DFT results

When the antiphase boundary on (110) in RhAl [Pm-3m] (with a shift of 1/2[1-11], after sliding sideways from the ideal structure, under 3% compressive strain along the plane's normal, counting the work against that constant stress) is calculated with DFT (r2SCAN) (remark: this method missed its lab check), the planar fault energy is 978 mJ/m².

We ran DFT (r2SCAN) on the antiphase boundary on (001) in Pt3Ti [Pm-3m] (with a shift of 1/2[110]) (remark: this method missed its lab check) and found that its planar fault energy is -24.1 mJ/m².

We ran HSE06 on r2SCAN geometries on the (110) APB in AlAs (aluminum arsenide) [#216] (after a lateral shift from the ideal structure) (remark: not checked against measurements) and found that its planar fault energy is 927 mJ/m².

When the growth-type intrinsic stacking fault (I1) on (0001) in BeO (beryllia) [#186] (ε_zz = −3% (z ∥ plane normal), enthalpy at the corresponding fixed σ_zz) is calculated with PBEsol on r2SCAN geometries (remark: not checked against measurements), the planar fault energy is 45.4 mJ/m².